{"formula": "Cs2YAsSe", "sg": "P-6m2", "case": "[11-20] axis strained uniaxially by +0.8%", "xc": "DFT (PBEsol)", "mean lateral strain ε_lat [%]": -0.413}
{"formula": "FeSbS2Te2", "sg": "P-6m2", "xc": "SCAN", "mean density of states in a window of roughly ±0.2 eV centred on EF [states/eV per atom]": 0.571, "spin polarization near EF [%]": 8.98, "largest local magnetic moment (spin contribution) [Bohr magnetons]": 2.197}
{"formula": "calcium aluminum titanium oxide CaAl2TiO6", "sg": "R32", "xc": "rigid-ion Morse (force field)", "cell volume per atom [Å³/atom]": 10}
{"formula": "Cu2O", "sg": "Pn-3m", "observed": "band gap 2.2 eV (cuprite)", "xc": "revPBE", "calculated Eg [eV]": 0.4}
{"formula": "cesium niobium aluminum carbide Cs3NbAl2C3", "sg": "P-62m", "xc": "SevenNet-l3i5 (machine-learned potential)", "cell volume per atom [Å³/atom]": 23}
{"formula": "In2GaAlSb4", "sg": "P-4m2", "case": "+3% uniaxial strain along [001], other dimensions held", "xc": "DFT (r2SCAN)", "average nearest-neighbor distance [angstrom]": 2.749, "minimum first-shell distance around Ga [angstrom]": 2.715, "first-shell Ga bond distance (max.) [angstrom]": 2.715}
{"formula": "K2CoMnF7", "sg": "Imma", "xc": "PBE+U", "calculated k-mesh bandgap (can be wider than the actual bandgap, values under 0.1 eV given as 0) [eV]": 0.28}
{"formula": "WSSe", "case": "isolated sheet", "xc": "DFT (LDA)", "calculated lowest direct band-gap energy E_dir [eV]": 1.881}
{"formula": "titanium nickel silicide TiNiSi2", "sg": "P4/mmm", "xc": "MACE-MPA-0 (machine-learned potential)", "wavenumber of the lowest-lying optical phonon at the Brillouin zone centre (negative if imaginary) [cm^-1]": 156.3}
{"formula": "hafnium titanium nitride Hf2Ti2N3", "sg": "R3m", "case": "with the lattice vectors of Hf2Zr2N3", "xc": "DFT (PBEsol)", "average nearest-neighbor distance [angstrom]": 2.208, "mean distance between the Ti site and its first-shell neighbors [angstrom]": 2.196}
{"formula": "GaSBr", "case": "isolated sheet, with the lattice vectors of CrSBr", "xc": "hybrid DFT (HSE06)", "ionization potential [eV]": 6.4}
{"formula": "bismuth arsenide Bi3As5", "sg": "R3m", "xc": "DFT (PBEsol)", "wavenumber of the lowest-lying optical phonon at the Brillouin zone centre (negative if imaginary) [cm^-1]": 37.01}